Calculated properties

Formula & Space group & Method & Intensity reflection coefficient at 450 nm [%] & Intensity reflection coefficient at 550 nm [%] & Intensity reflection coefficient at 633 nm [%] & Intensity reflection coefficient at 650 nm [%] \\
\hline
orthorhombic Cu$_2$AlTeSe$_2$ & Cmc2$_1$, #36 & r²SCAN & 23 & 15 & 13 & 12 \\
Y5AlSe4 & I4/m & r²SCAN & 33 & 34 & 38 & 39 \\
cubic Ca$_2$ZnIn & Fm$\bar{3}$m, #225 & r²SCAN & 61 & 50 & 54 & 55 \\
Lu3HgN & Pm-3m & r²SCAN & 53 & 49 & 49 & 47 \\